DFT results

Si(100)-(2×1), with one Cl on each dimer atom, etch step (*Si)2(*SiCl)SiCl + HCl(g) → (*Si)2SiCl2 + *SiHCl (HCl breaking the Si-Si dimer bond), 1.18 nm² cell | ωB97M-V//r²SCAN+rVV10 with a CCSD(T) cluster correction (remark: r2SCAN+rVV10 missed its lab check on barriers; a lower path may exist) | activation energy from the adsorbed state 1.94 eV | energy of the transition state relative to the isolated reactants 1.79 eV | activation energy of the reverse reaction 1.89 eV | maximum energy climb along the reaction path, from any state to a later one 1.94 eV
BH3 adsorbate on the clean (111) surface of iridium, coverage 0.98 per nm², reacted: split into BH (on Ir) and 2 × H (on Ir), 2 B-H bonds opened | RPBE (remark: the same calculation in r2SCAN+rVV10 missed its lab check; counts from the monomer, though the vapour can be largely dimers; other products may be lower) | adsorption energy with surface reaction, referenced to the gas-phase molecule (exothermic negative) -2.54 eV
bond scission of adsorbed C2H5 that gives CH3* and CH2* on the Si-terminated (10-12) surface of TaSi2 | r²SCAN+rVV10//rev-vdW-DF2 (remark: not checked against measurements; the surface itself rearranges) | ΔE_rxn (species adsorbed separately) -0.14 eV
the gas-phase dissociative ionization e⁻ + GaH2(NH3) → GaH2⁺ + NH3 + 2 e⁻ | r²SCAN-D4//ωB97X-D3(BJ) (remark: not checked against measurements) | thermochemical reaction threshold ΔE(0 K) 7.92 eV
bare α-Al2O3(0001), surface Al atom (bonded to 3 O, and to O of the adsorbate; 0.5 Å above the adsorbate-free surface's top heavy atom) beside reacted acetic acid (split into C2H3O2 (on Al) and H (on O)), coverage 0.73 per nm² | PBEsol ΔSCF on r²SCAN+rVV10 geometries (remark: other products may be lower) | binding energy offset of the aluminum 2p3/2 photoemission peak from the substrate's own peak 0.20 eV
CpH on the N/Ti-terminated TiN(100) surface | r²SCAN+rVV10//rev-vdW-DF2 (remark: the same calculation in rev-vdW-DF2 missed its lab check) | surface binding energy of the adsorbate, E_b (negative if bound) -0.83 eV | E_f (vs. CH4(g), H2(g)) 5.93 eV
pair of neutral O and Cr atoms in vacuum, lowest-lying state found, measured from the free-atom dissociation limit | scalar-relativistic r²SCAN (remark: not checked against measurements) | interatomic potential energy U(r) at r = 0.125 Å 9510.5 eV | interatomic potential energy U(r) at r = 0.15 Å 6929.5 eV | interatomic potential energy U(r) at r = 0.2 Å 3974.1 eV | interatomic potential energy U(r) at r = 0.25 Å 2459.0 eV | interatomic potential energy U(r) at r = 0.3 Å 1624.4 eV | interatomic potential energy U(r) at r = 0.35 Å 1132.8 eV
adsorbed RuO4 on Ru(0001) with preadsorbed NH at 5.9 per nm², slab cell with a surface area of 1.02 nm² | rev-vdW-DF2 (remark: this method missed its lab check on clean surfaces; an adsorbed state may be short-lived) | surface binding energy of the adsorbate, E_b (negative if bound) -4.07 eV
zinc-blende AlAs [F-43m], interstitial H, with the pure elements as reservoirs | HSE06 (remark: not checked against measurements) | defect formation energy at mid-gap 1.43 eV | preferred defect charge q with the electron chemical potential at mid-gap -1 e | defect formation energy ΔH_D,q (q = +1, E_F = E_V) 0.42 eV | defect formation energy ΔH_D,q (q = -1, E_F = E_V) 2.48 eV
the reaction CH3CN* + O* → CH2CN* + OH* on W(110) | harmonic transition-state theory on RPBE//rev-vdW-DF2 | log10 of the forward rate constant in s⁻¹ at 200 °C, per site at unit coverages -7.2 | log10 of the forward rate constant in s⁻¹ at 300 °C, per site at unit coverages -3.7 | log10 of the forward rate constant in s⁻¹ at 400 °C, per site at unit coverages -1.3 | log10 of the backward rate constant in site⁻¹ s⁻¹ at 300 °C and unit coverages 10.8
silanol-terminated SiO2 (α-cristobalite, (101) face) with 4.9 single ≡Si–OH sites per nm², Hf atom (in C6H21HfN3O4Ta; bonded to 3 N and O) of the adsorbed product of the step Ta-O-H* + Hf(NMe2)4 → Ta-O-Hf(NMe2)3* + HNMe2 (earlier: TaCl5 binds at O-H and loses Cl as HCl, then H2O replaces the grafted group's Cl with OH, releasing HCl (four times)), surface concentration Γ = 0.61 nm⁻² | r²SCAN+rVV10 (remark: the product may have lower forms) | min. Hf-N bond distance 2.00 angstrom | max. Hf-N bond distance 2.01 angstrom | bond length d(Hf-O) 2.02 angstrom | vertical distance above the highest heavy atom of the adsorbate-free surface 3.3 angstrom
an isolated pair of neutral Y and Mo atoms, lowest electronic state found | scalar-relativistic r²SCAN | gap from the lowest to the next electron configuration found with the atoms 2 Å apart 0.79 eV | gap from the lowest to the next electron configuration found with the atoms 2.2 Å apart 0.61 eV
gaseous FeF(CO)4, name: tetracarbonylfluoroiron | r²SCAN-D4//ωB97X-D3(BJ) (remark: not checked against measurements) | first vertical ionization energy 8.58 eV | EA (vertical) 1.72 eV
tetragonal Ti2N [P4_2/mnm], interstitial fluorine diffusion, along [001], the fastest diffusion direction | PBEsol + harmonic transition-state theory on rescaled r²SCAN geometries and vibrations (remark: not checked against measurements) | log₁₀[D(100 °C)/(m² s⁻¹)] -9.2 | log₁₀[D(400 °C)/(m² s⁻¹)] -8.3 | log₁₀[D(800 °C)/(m² s⁻¹)] -7.9 | activation energy for diffusion from the Arrhenius slope at 400 °C 0.15 eV | base-10 logarithm of the Arrhenius prefactor for diffusion in m²/s at 400 °C -7.2
a-Ta2O5 with an OH site density of 4.7 sites/nm², HfI4 adsorbed, in-plane cell area 1.27 nm² | r²SCAN+rVV10 (remark: includes a surface proton's move; one patch of a glass that a learned potential made; the slab has a lower form) | nearest-neighbour distance from the molecule's Hf to surface O 1.88 angstrom | maximum fractional increase in the molecule's Hf-I bond length upon adsorption 11 % | Bader charge of the adsorbate -0.12 e
5-layer stack of BN in Ab Ca Bc Ab Ba stacking, site order: bottom to top, uppercase = anion | r²SCAN+rVV10 | distance between neighboring atomic planes at the interface of layers 1 and 2 from the bottom 3.277 angstrom | distance between neighboring atomic planes at the interface of layers 2 and 3 from the bottom 3.264 angstrom | distance between neighboring atomic planes at the interface of layers 3 and 4 from the bottom 3.261 angstrom | distance between neighboring atomic planes at the interface of layers 4 and 5 from the bottom 3.285 angstrom
single Mo adatom on Nb_1ML/Mo(110) (pseudomorphic) | transition-state theory on RPBE with r²SCAN+rVV10's prefactor (remark: not checked against measurements; the added element's arrangement is assumed) | jump rate per path along the easiest diffusion direction at 25 °C 8e+06 s⁻¹ | jump rate per path along the easiest diffusion direction at 100 °C 9.7e+07 s⁻¹ | jump rate per path along the easiest diffusion direction at 250 °C 1.7e+09 s⁻¹ | jump rate per path along the easiest diffusion direction at 400 °C 8e+09 s⁻¹
Si3Ge (P-4m2) with Sb on 3.12% of the Ge sites (3.8×10²⁰ cm⁻³), ordered alloy, periodic array of neutral dopants, at the undoped r2SCAN lattice, no spin-orbit coupling | TASK on r²SCAN geometries (remark: not checked against measurements) | energy of the conduction valley at 0.33 of the way from Γ to Z relative to the band edge (undoped host) 0.254 eV | change on doping in the energy of the conduction valley at 0.33 of the way from Γ to Z relative to the band edge 0.050 eV
lone Mo adatom on the Zr-alloyed Co(0001) surface, with Zr in 25% of top-layer sites | RPBE (remark: the same calculation in r2SCAN+rVV10 missed its lab check on metal adatoms; functionals disagree on its spin; the added element's arrangement is assumed) | adsorption energy relative to the free atom (negative = bound) -3.999 eV
Si substituting for C close to the interface between SiO2 and 4H-SiC(11-20), at a depth of 2.0 Å in the 4H-SiC from interface 2, site bound to 4 Si | TASK (remark: one site in one model; shallow levels aren't counted; includes a wider rearrangement of the stack; its depth differs with its charge) | favored charge state with the Fermi energy at the 4H-SiC VBM 2 e | stable charge q for a Fermi energy at the 4H-SiC conduction-band edge 0.00 e
amorphous indium gallium zinc oxide with an atomic ratio of In:Ga:Zn = 4:2:3, Zn atom (bonded to 4 O at 1.93 to 2.11 Å), defect-free quenched configuration #4 | r²SCAN (remark: such values missed their lab check; a learned potential made the glass) | ⁶⁷Zn NQCC (C_Q) 14.7 MHz | η (EFG) 0.67
O on As's site near the interface of Al2O3 on As-terminated In0.5Ga0.5As(001), 4.4 Å into the In0.5Ga0.5As from interface 1, the upper As-terminated (001) face of In0.5Ga0.5As against Al2O3 | HSE06 (remark: one site in one model; one charge is only metastable; this method missed its lab check) | Fermi level position above the In0.5Ga0.5As VBM where the stable charge state changes between +1 and 0 0.68 eV
monoclinic P21/c HfO2 with 6.25% cation-site Gd doping and 1.56% of O sites vacant for charge compensation, zero external stress, random alloy modelled by one Hf30Gd2O63 SQS | HSE06 on r²SCAN+rVV10 geometries (remark: not checked against measurements) | total energy relative to the ferroelectric orthorhombic phase (Pca21) -59.4 meV per formula unit
the reaction N2H4* → NH2NH* + H* on Rh(111) precovered with 1.3 acac per nm², 1.57 nm² cell, acac: acetylacetonate | optB88-vdW//rev-vdW-DF2 (remark: the same calculation in rev-vdW-DF2 missed its lab check on clean surfaces' barriers) | forward activation barrier from the adsorbed reactant 0.98 eV | reverse reaction barrier with respect to separately adsorbed products 1.14 eV
CH2C(C)CH adsorbed on Si-terminated t-MoSi2(112) | RPBE//rev-vdW-DF2 (remark: the same calculation in rev-vdW-DF2 missed its lab check; the surface itself rearranges) | E_f (vs. CH4(g), H2(g)) 5.50 eV
gaseous Cr(acac)3⁻, quintet, anion of: tris(acetylacetonato)chromium | ωB97M-V//ωB97X-D3(BJ) (remark: the triplet is spin-contaminated, so the true gap may differ much; a ground state's spin is unsure) | electronic energy of the S = 1 state relative to the S = 2 state 0.10 eV
cubic Cu [Fm-3m], pair of substitutional In and Pt atoms on the Cu sublattice, supercell of 108 sites, pair distance 2.66 Å, ideal sites 2.53 Å apart, 4 shared host neighbours | r²SCAN | relaxation volume difference ΔΩ_rel (pair minus sum of isolated defects) 0.2 Å^3 | max. displacement of a matrix atom 0.11 angstrom | In Bader charge 0.52 e | minimum In-Cu distance 2.57 angstrom | offset Δr(In) from the lattice site 0.06 angstrom | Pt Bader charge -0.79 e
5-layer stack of MoS2 in AbA BcB CbC AcA CbC stacking, site order: bottom to top, uppercase = anion | LDA (remark: not checked against measurements) | V_2 − V_1 (mean electrostatic potential at each layer's atoms, layers numbered from the bottom) -68.7 mV | V_3 − V_2 (mean electrostatic potential at each layer's atoms, layers numbered from the bottom) -0.1 mV | V_4 − V_3 (mean electrostatic potential at each layer's atoms, layers numbered from the bottom) 81.6 mV | V_5 − V_4 (mean electrostatic potential at each layer's atoms, layers numbered from the bottom) -94.5 mV
amorphous indium gallium zinc oxide with an atomic ratio of In:Ga:Zn = 1:3:6, O atom (neighbours Ga at 1.80 Å (which has 4 O), Zn at 1.93 Å (4 O), Zn at 1.99 Å (4 O); 3.05 Å from the defect) at interstitial H (charge -1; as H on metal; nearest metals Ga at 1.6 Å, Zn at 2.0 Å, Zn at 2.1 Å, Zn at 3.2 Å and Zn at 3.3 Å) | r²SCAN (remark: not checked against measurements; a learned potential made the glass; usually not the lowest form at this charge; without the cell's charged background, about 0.2 eV higher per unit of positive charge; with the core hole its sign may differ) | initial-state contribution to the O 1s binding energy shift from the average over O atoms in the defect-free film -0.51 eV | O 1s binding energy shift in the initial-state approximation, relative to the same atom without the defect -1.12 eV
CH3CCHC adsorbed on Sc/Si-terminated ScSi(010) (axes c < a < b) | optB88-vdW//rev-vdW-DF2 (remark: the same calculation in rev-vdW-DF2 missed its lab check) | E_f (vs. CH4(g), H2(g)) 3.90 eV
amorphous-phase HfAl2O5, one H2O molecule, at the migration bottleneck of one glass model, centred 1.72 Å from the nearest atom before gas insertion, tightest contact 1.45 Å from guest H to host O | r²SCAN on r²SCAN+rVV10 geometries (remark: not checked against measurements; a learned potential made the glass; bonds of the glass change; for the intact gas, which may also react with the glass; the gas reacts beyond the saddle) | activation energy for permeation, from the gas phase to the top of the easiest path through the glass 2.20 eV | diffusion barrier (highest point on the lowest-barrier path through the glass, relative to the lowest-energy site) 2.97 eV
gaseous B(NMe2)2, name: bis(dimethylamido)boron | ωB97M-V//ωB97X-D3(BJ) | cation relaxation energy (E_relaxed − E_neutral geometry) -1.64 eV